DFT results

crystal & symmetry & case & functional & result \\
\hline
trigonal Sr₂BaO₃ & P-3m1 & - & DFT-r2SCAN & one-dimensional rms displacement of Ba atoms at 298 K 0.089 Å; one-dimensional rms displacement of Sr atoms at 298 K 0.081 Å; one-dimensional rms displacement of O atoms at 298 K 0.096 Å \\
trigonal Zn₅Te₄Se & P3m1 & n-type carriers & HSE06 + SOC & thermopower at 900 K for a doping level of 1e+18 cm⁻³ -408 μV/K; thermopower at 900 K for a doping level of 1e+19 cm⁻³ -212 μV/K; thermopower at 900 K for a doping level of 1e+20 cm⁻³ -60 μV/K \\
CaFe2As2 & I4/mmm & - & DFT-r2SCAN & net magnetization 0.00 μ_B/atom \\
triclinic Sc₂S₃ & P-1 & - & r²SCAN + SOC & intrinsic conductivity per unit relaxation time (σ/τ) at T = 900 K 0.00074 ×10¹⁸ per Ω m s \\